Relaxed structures from a DFT study of Hf on Al's site next to Y on Al's site in AlN (P63mc)

They can include metastable forms, forms that only their symmetry keeps from distorting, and reference structures, such as a clean host or a free molecule. Many lattices were held, and may come from another functional. Learned potentials proposed many of the starting structures, and made any amorphous part.

A supercell with the defect (78 Al, 1 Hf, 80 N and 1 Y atoms, net moment 1 μB), relaxed in HSE06:
160
Lattice="-12.4285 0 0 6.2142 -5.3817 9.9579 -1.5536 13.4542 0" pbc="T T T"
Al -3.111 1.805 0.01
Al -12.451 7.194 0
Al -9.311 7.159 -0.001
Al -6.193 7.192 0.009
Al -3.122 7.164 0.003
Al -7.751 9.845 0.007
Al -4.664 9.869 0.003
Al -9.279 12.536 0.001
Al -6.218 12.555 0.002
N -7.755 -0.907 1.922
N -4.656 -0.895 1.906
N -1.557 -0.897 1.905
N -6.217 1.784 1.897
N -3.102 1.796 1.907
N 0.013 1.788 1.896
N -10.874 4.491 1.903
N -7.769 4.491 1.904
N -4.664 4.477 1.901
N -1.551 4.482 1.896
N -9.321 7.168 1.902
N -6.208 7.177 1.914
N -3.111 7.168 1.907
N -0.004 7.181 1.897
N -10.872 9.868 1.889
N -7.76 9.854 1.913
N -4.66 9.867 1.909
N -1.564 9.857 1.902
N -10.887 -0.926 2.043
N -9.308 1.814 2.175
Al -4.656 0.899 2.492
Al -1.55 0.9 2.494
Al -6.222 3.58 2.484
Al -3.103 3.588 2.487
Al 0.006 3.589 2.491
Al -10.881 6.284 2.491
Al -7.764 6.283 2.494
Al -4.663 6.268 2.489
Al -1.549 6.275 2.482
Al -9.319 8.961 2.483
Al -6.205 8.967 2.505
Al -3.116 8.961 2.495
Al 0 8.97 2.484
Al -10.838 11.644 2.548
Al -1.592 11.634 2.535
Al -7.755 11.654 2.488
Al -4.664 11.66 2.498
Al -10.876 0.903 2.583
Al -7.745 0.879 2.566
Al -9.321 3.628 2.565
N -9.311 -1.801 4.427
N -6.214 -1.79 4.379
N -3.107 -1.792 4.402
N -0.011 -1.802 4.409
N -7.743 0.882 4.449
N -4.657 0.905 4.387
N -1.549 0.902 4.388
N -9.325 3.625 4.448
N -6.221 3.581 4.384
N -3.098 3.584 4.383
N 0.004 3.588 4.392
N -7.767 6.283 4.397
N -4.661 6.265 4.388
N -1.543 6.272 4.374
N 1.548 6.284 4.39
N -9.33 8.966 4.372
N -6.206 8.968 4.419
N -3.108 8.968 4.396
N 0.005 8.969 4.378
N 1.531 0.89 4.459
Al -3.096 7.161 4.945
Al -7.786 9.876 4.945
Al -7.757 -0.905 5.012
Al -4.67 -0.889 4.967
Al -1.55 -0.887 4.98
Al 1.548 -0.908 4.999
Al -9.319 1.8 4.965
Al -6.204 1.795 5
Al -3.103 1.791 4.978
Al -0.009 1.802 5.007
Al -7.761 4.488 4.993
Al -4.658 4.462 4.958
Al -1.55 4.483 4.978
Al 1.543 4.498 5.002
Al -9.329 7.179 4.971
Al -6.21 7.161 4.976
Al -0.003 7.178 4.978
Al -4.649 9.874 5.002
Al -1.543 9.863 4.97
Al 1.554 9.857 4.99
N -6.258 -3.56 6.819
N 0.033 -3.577 6.846
N -4.654 4.444 6.848
N -3.085 7.15 6.821
N -3.091 -3.578 6.932
N 3.105 -3.588 6.879
N -7.775 -0.895 6.9
N -4.685 -0.879 6.852
N -1.532 -0.878 6.861
N 1.553 -0.901 6.895
N -6.216 1.8 6.891
N -3.102 1.782 6.877
N 0 1.805 6.895
N 3.104 1.795 6.877
N -7.767 4.474 6.882
N -1.55 4.478 6.877
N 1.547 4.494 6.895
N -6.207 7.144 6.893
N -9.333 7.186 6.867
N -0.003 7.177 6.878
Al -3.109 -1.717 7.434
Al -4.611 6.234 7.386
Al -7.806 6.262 7.443
Al -3.036 8.934 7.407
Al -6.275 8.984 7.358
Al -6.219 -1.785 7.463
Al -0.001 -1.797 7.465
Al 3.103 -1.796 7.475
Al -7.775 0.904 7.466
Al -4.664 0.906 7.473
Al -1.544 0.905 7.479
Al 1.554 0.898 7.465
Al -6.214 3.588 7.469
Al -3.095 3.572 7.463
Al 0.001 3.592 7.483
Al 3.098 3.581 7.464
Al -1.546 6.269 7.479
Al 1.546 6.285 7.476
Al 0.009 8.968 7.472
Al 3.099 8.977 7.466
N -1.282 -4.609 9.243
N -4.939 -4.47 9.185
N -3.114 -1.503 9.277
N -4.511 6.137 9.266
N 4.521 6.205 9.33
N 1.607 -4.491 9.369
N 4.61 -4.482 9.368
N -6.228 -1.757 9.368
N -0.01 -1.797 9.374
N 3.101 -1.788 9.376
N -1.518 0.945 9.374
N 1.551 0.889 9.372
N 4.648 0.91 9.371
N -4.689 0.959 9.369
N -3.075 3.549 9.365
N -6.228 3.604 9.373
N 0.015 3.588 9.378
N 3.08 3.56 9.369
N -1.52 6.235 9.379
N 1.53 6.274 9.372
Y -3.07 -3.605 9.921
Al 0.079 -3.602 9.947
Al -6.312 -3.545 9.949
Al -4.621 4.405 9.947
Hf -6.138 7.15 9.942
Al 1.547 -0.897 9.957
Al 4.647 -0.877 9.954
Al -4.684 -0.82 9.951
Al -1.538 -0.826 9.953
Al 4.614 4.444 9.956
Al 3.054 7.18 9.957
